Computed values

According to r2SCAN+rVV10, monoclinic K2S11 (space group C2) has an E_f of a 5 nm nanoparticle of -0.298 eV per atom.